{"compound": "tetragonal SrTiO3(001) with a SrO top layer, originally bare, after O-to-F substitution of 5.0 O per nm² at 2 F per replaced O", "system": "surface area of 1.21 nm² per cell", "method": "r²SCAN+rVV10", "remark": "a rebuilt layer, which a real surface needn't reach", "VBM of the upper half of the slab vs. vacuum [eV]": -5.64, "LUMO level of the upper half of the slab relative to vacuum [eV]": -3.30}